Simulation summary

Compound  Space group  Method  Remark  Result
rhombohedral Ni2AuAl4 intermetallic  R-3m  DFT-LDA  -  D(E) averaged from about 0.2 eV below to about 0.2 eV above E_F 0.441 states/eV per atom
cubic PbPo  F-43m  PET-MAD-S 1.6 (machine-learned potential)  without LO-TO splitting  highest optical phonon frequency at Γ 89 cm⁻¹